Calculated properties

ε-iron / r²SCAN / density of states within about 0.2 eV of the Fermi level: 1.090 states/eV per atom / mean Fermi velocity: 4.028 10⁵ m/s
rubidium hexabromoantimonate(IV) (space group Fm-3m), -1% biaxial strain parallel to (001) / PBEsol / density of states within about 0.2 eV of the Fermi level: 0.313 states/eV per atom / energy relative to the unstrained cell: 0.499 meV/atom / mean in-plane stress, positive in tension: -0.219 GPa
Bi2MnFeO6 (space group R3), +3% biaxial strain in the (0001) plane / PBEsol / density of states within about 0.2 eV of the Fermi level: 0.374 states/eV per atom / spin polarisation near the Fermi level: -92.09 % / largest spin moment on one atom: 3.481 μB / mean in-plane stress, positive in tension: 7.269 GPa
Ag<sub>2</sub>CuSn (space group P3m1), at 5 GPa / PBE+SOC / density of states within about 0.2 eV of the Fermi level: 0.321 states/eV per atom / mean Fermi velocity: 9.383 10⁵ m/s
AuF (space group I4/mmm) / r2SCAN+D3(BJ) (remark: doubtful) / density of states within about 0.2 eV of the Fermi level: 0.987 states/eV per atom
Pt<sub>3</sub>Fe (space group Pm-3m), in the unit cell of Co<sub>3</sub>Fe / r²SCAN / density of states within about 0.2 eV of the Fermi level: 0.851 states/eV per atom / mean Fermi velocity: 4.429 10⁵ m/s / spin polarisation near the Fermi level: -36.04 % / largest spin moment on one atom: 2.984 μB [experiment: unstrained Pt3Fe (Cu3Au type, Pm-3m): ordered moment = 3.3 μB (for Fe, atomically ordered, neutron diffraction)]
Ni<sub>3</sub>Sn (space group Pmmn) / BLYP (remark: doubtful) / density of states within about 0.2 eV of the Fermi level: 0.746 states/eV per atom
CoAg (space group P-6m2), -3.6% [11-20] uniaxial strain / LDA / density of states within about 0.2 eV of the Fermi level: 1.310 states/eV per atom / mean Fermi velocity: 2.637 10⁵ m/s / spin polarisation near the Fermi level: -75.98 % / largest spin moment on one atom: 1.614 μB / energy relative to the unstrained cell: 11.46 meV/atom / uniaxial stress, positive in tension: -8.473 GPa